Calculated properties

| Crystal | Case | Functional | Remark | Result |
|---|---|---|---|---|
| amorphous Ga-Zn oxide (Ga:Zn = 5:1) | Ga atom (bonded to 4 O; 3.30 Å from the defect) at an O vacancy (charge +2; the missing O was bonded to 3 Ga; nearest metals Ga at 1.8 Å, Ga at 2.4 Å, Ga at 2.6 Å, Ga at 2.9 Å and Ga at 3.3 Å) | HSE06 on r²SCAN geometries | such values missed their lab check; a learned potential made the glass; includes a lasting rearrangement of the glass | quadrupole coupling C_Q of ⁷¹Ga 19.3 MHz |
| amorphous In-Ga-Zn oxide (In:Ga:Zn = 5:1:6) | Zn atom (neighbours O at 1.95, 1.97 and 2.04 Å; H at 1.61 Å; nearest metal Zn at 2.80 Å; 1.61 Å from the defect) at an O vacancy holding two H (charge 0; as two H on metals; the missing O was bonded to 1 In and 2 Zn; nearest metals Zn at 1.9 Å, In at 2.1 Å, Zn at 2.1 Å, Zn at 2.8 Å and Zn at 3.0 Å) | LAK ΔSCF on r²SCAN geometries | not checked against measurements; a learned potential made the glass; includes a lasting rearrangement of the glass | core-level Zn 2p binding-energy shift (relative to its element's mean in the defect-free film) 0.14 eV |
| hydroxylated hexagonal La$_2$O$_3$(0001) surface with 10.0 OH/nm² | band of the bend of OH bonded to three La (the 3rd highest in wavenumber of 3 such; 2 modes per cell) at the reacting site after the step O-HfCl3* + H2O → O-HfCl2(OH)* + HCl (earlier: HfCl4 binds at O-H and loses Cl as HCl), cell area 1.2 nm² | DFT-PBEsol | not checked against measurements; one of several forms of this termination; the product may have lower forms; less sure, as it couples to atoms that were held | infrared intensity (per cell, field normal to the surface) 13 km/mol |
| amorphous In-Zn oxide (In:Zn = 1:2) | nearest metal to an H on metal at interstitial H (charge -1) | LAK ΔSCF on r²SCAN geometries | not checked against measurements; a learned potential made the glass; without the cell's charged background, about 0.2 eV higher per unit of positive charge; some sites may ionize in a larger cell; some sites aren't minima in HSE06; some sites include a lasting rearrangement of the glass; most sites probably have a lower form | core-level Zn 2p binding-energy shift (relative to its element's mean in the defect-free film, mean over 24 sites where that is Zn) 0.00 eV; core-level Zn 2p binding-energy shift (relative to its element's mean in the defect-free film, lowest of 24 sites where that is Zn) -0.43 eV; core-level Zn 2p binding-energy shift (relative to its element's mean in the defect-free film, highest of 24 sites where that is Zn) 0.47 eV; core-level Zn 2p binding-energy shift (relative to its element's mean in the defect-free film, mean over the 15 sites where it's bonded to 3 O and 1 H) 0.05 eV; core-level Zn 2p binding-energy shift (relative to its element's mean in the defect-free film, mean over the 9 sites where it's bonded to 4 O and 1 H) -0.08 eV |
| interstitial hydrogen near the Si(001)/SiO$_2$ interface (model 2) | 7.0 Å into Si from interface 2, 2 Si bonds at q = +1, 1 Si bonds at q = -1 | HISS | one site in one model; a metastable level in HSE06; its depth differs with its charge; the same calculation in HSE06 missed its lab check | transition level above valence band of Si (0/-1) 0.98 eV |
| Si-N scission by H$_3$PO$_4$ (aqueous, H-rich nitride or polysilazane cluster model SiH$_3$-NHSiH$_3$) | 3 additional explicit H₂O, etchant at 1 mol L⁻¹, associative reaction path | ωB97M-V/C-PCM//B3LYP-D4 | this method missed its lab check; no saddle was found, so a constrained structure stands in for it | Gibbs energy of the first transition state relative to the separated reactants (Si-O forms, 25 °C) 58.1 kJ/mol |
| subsurface interstitial C under the ferromagnetic Co(0001) surface | 2.1 C atoms/nm², lowest-energy site within 2.15 Å below the surface | BEEF-vdW on rescaled rev-vdW-DF2 geometries | the same calculation in rev-vdW-DF2 missed its lab check on pure metals | absorption energy (C taken from gaseous CH4 minus 2 H2, negative if exothermic) 2.26 eV; energy relative to C on the surface 0.12 eV |
| I/Si(111), coverage 5.2 I nm⁻², adsorbed on the clean 2×2 adatom/rest-atom reconstruction | reaction HI(g) → I(surface) + 1/2 H2(g), 1.53 nm² surface cell | HSE06//r²SCAN+rVV10 | r2SCAN+rVV10 missed its lab check on metals; a rebuilt layer, which a real surface needn't reach | mean reaction energy (from zero up to this coverage) -1.68 eV |
| alpha-arsenic tritelluride | Pd on the As site, Wyckoff position 4i, 6-fold coordinated by Te, average bond length 2.87 Å | DD-RSH-CAM | this charge state isn't settled | distance from the Pd atom to its nearest neighbour, Te (charge +1) 2.61 Å; displacement of the Pd atom from the lattice site (charge +1) 0.16 Å; distance from the Pd atom to its nearest neighbour, Te (charge -1) 2.59 Å; displacement of the Pd atom from the lattice site (charge -1) 0.10 Å |
| hydrolytic breaking of the Si-Si bond by aqueous acid (H$_3$O⁺) in silicon modeled as the cluster SiHF$_2$-SiH$_3$ | 3 additional explicit H₂O, etchant at 1 mol L⁻¹, associative reaction path | ωB97M-V/SMD//B3LYP-D4 | this method missed its lab check; probably too high, as the hydronium must stay beside the bond | Gibbs energy of the reactant complex relative to the separated reactants (25 °C) 34.7 kJ/mol; Gibbs energy of the first transition state relative to the separated reactants (Si-O forms and H transfer, 25 °C) 109.3 kJ/mol; Gibbs energy of the intermediate relative to the separated reactants (adduct, 25 °C) 72.5 kJ/mol; Gibbs energy of the second transition state relative to the separated reactants (Si-Si breaks and H transfer, 25 °C) 150.7 kJ/mol; Gibbs energy of the product complex relative to the separated reactants (25 °C) -74.6 kJ/mol |
| fluorine incorporated in place of oxygen in an amorphous Ga-Zn-O network (Ga-to-Zn ratio of 1 to 2) | on a host O site, original nearest neighbours Ga (1.83 Å), Ga (1.85 Å) and Zn (1.99 Å) | DFT-HSE06 | a learned potential made the glass; not checked against measurements; one site in one model; includes a lasting rearrangement of the glass | Fermi level, counted upwards from the conduction band minimum, at which the ion takes two electrons and parts into a neutral O vacancy and a distant ion (charge +1) 0.35 eV |
| hydroxylated α-Al$_2$O$_3$(0001) slab carrying 15.3 bridging OH groups per square nanometer of surface | Cl atom (in Cl2Sb; bonded to Sb; accepting an H bond from O; one of 2 alike) of the adsorbed product of the step O-H* + SbCl3 → O-SbCl2* + HCl, surface coverage 0.73 nm⁻² | HSE06 ΔSCF on r²SCAN+rVV10 geometries | its lab check passed, but had no case like this; the product may have lower forms; less sure, as electrons probably drifted into a level that the hole pulls down | core-level Cl 2p3/2 binding energy (from the vacuum level of the adsorbate-free surface, calibrated to one measured line) 202.55 eV |